Computed values

Cu₂B₂S₃Se (C2, No. 5) (under biaxial strain of -2% in the (001) plane) was studied in r2SCAN meta-GGA, where its d_max from Cu to its first coordination shell equals 2.364 Å and its εzz (z normal to the (001) plane) equals 1.582 %.
Cu2CdSiS4 (Pmn21) (-1.5% uniaxial strain along [010]) was studied in r2SCAN meta-GGA, where its d_max from Cu to its first coordination shell equals 2.315 Å and its mean strain normal to the load axis equals 0.454 %.